Calculated properties

Q: What does r2SCAN+U give for the (1-11) surface of AgMoF6 (space group P-1) (ending in F over 2 F)?
A: The shift of the outer F atoms toward the vacuum, relative to the slab midplane is 0.12 Å.

Q: What does r2SCAN meta-GGA give for the (11-2) surface of Y6PtSe2S3 (space group C2/m) (ending in Y6PtSe2S3 over Y6PtSe2S3)?
A: The shift of the outer Se atoms toward the vacuum, relative to the slab midplane is 0.20 Å, the shift of the outer S atoms toward the vacuum, relative to the slab midplane is 0.08 Å and the shift of the outer Pt atoms toward the vacuum, relative to the slab midplane is 0.02 Å.

Q: What does r2SCAN meta-GGA give for the CeHf7O16(11-3) surface (space group P-1) (terminated by 4 O, with 4 O and 3 O beneath)?
A: The shift of the outer O atoms toward the vacuum, relative to the slab midplane is -0.01 Å.

Q: What does r2SCAN+U give for the (10-10) surface of KNiCl3 (potassium trichloronickelate(II)) (space group P6_3cm) (Cl-terminated, with KNiCl beneath)?
A: The shift of the outer Cl atoms toward the vacuum, relative to the slab midplane is -0.10 Å.

Q: What does r2SCAN+rVV10 give for the (130) surface of Ba2ZnBi2 (space group Ibam) (ending in Ba over Bi and BaBi)?
A: The shift of the outer Ba atoms toward the vacuum, relative to the slab midplane is -0.17 Å.

Q: What does r2SCAN+rVV10 give for the Cs2PdBi2(110) surface (space group Cmcm) (Cs-terminated, with Bi and Cs beneath)?
A: The shift of the outer Cs atoms toward the vacuum, relative to the slab midplane is -0.33 Å.

Task: estimate the r2SCAN meta-GGA result for the HfMoSi(001) surface (space group Pnma) (Hf-terminated, with Si beneath).
Answer: shift of the outer Hf atoms toward the vacuum, relative to the slab midplane -0.15 Å

Q: What does r2SCAN meta-GGA give for the CaCrOTe2(100) surface (space group C2/m) (Ca-terminated, with OTe beneath)?
A: The shift of the outer Ca atoms toward the vacuum, relative to the slab midplane is -0.51 Å.

Task: estimate the r2SCAN+rVV10 result for the (01-12) surface of MnPSe3 (manganese selenophosphate) (space group R-3) (P-terminated, with 2 Se beneath).
Answer: shift of the outer P atoms toward the vacuum, relative to the slab midplane 0.33 Å

Task: estimate the r2SCAN meta-GGA result for the LaNiBN(001) surface (space group P4/nmm) (N-terminated, with La beneath).
Answer: shift of the outer N atoms toward the vacuum, relative to the slab midplane 0.04 Å

Task: estimate the r2SCAN meta-GGA result for the (01-12) surface of calcite-type ScBO3 (space group R-3c) (ending in half a plane of BO over O).
Answer: shift of the outer B atoms toward the vacuum, relative to the slab midplane -0.62 Å and shift of the outer O atoms toward the vacuum, relative to the slab midplane -0.25 Å

Task: estimate the r2SCAN+rVV10 result for the Sr2As(110) surface (space group I4/mmm) (terminated by half a layer of Sr, with SrAs beneath).
Answer: shift of the outer Sr atoms toward the vacuum, relative to the slab midplane 0.04 Å

Task: estimate the r2SCAN meta-GGA result for the scheelite-type rubidium perrhenate(112) surface (O-terminated, with O and O beneath).
Answer: shift of the outer O atoms toward the vacuum, relative to the slab midplane -0.04 Å

Task: estimate the r2SCAN+rVV10 result for the (001) surface of SrGeS3 (space group C2/m) (ending in SrS3 over 2 Ge).
Answer: shift of the outer S atoms toward the vacuum, relative to the slab midplane 0.09 Å and shift of the outer Sr atoms toward the vacuum, relative to the slab midplane -0.24 Å

Q: What does r2SCAN meta-GGA give for the orthorhombic lanthanum gallium oxide(011) surface (terminated by half a layer of O, with half a layer of Ga, half a layer of O and LaO beneath)?
A: The shift of the outer O atoms toward the vacuum, relative to the slab midplane is -0.19 Å.

Task: estimate the r2SCAN meta-GGA result for the Co2GaAl(111) surface (space group P4/mmm) (Co2GaAl-terminated, with Co2GaAl beneath).
Answer: shift of the outer Co atoms toward the vacuum, relative to the slab midplane -0.04 Å, shift of the outer Ga atoms toward the vacuum, relative to the slab midplane 0.15 Å and shift of the outer Al atoms toward the vacuum, relative to the slab midplane 0.05 Å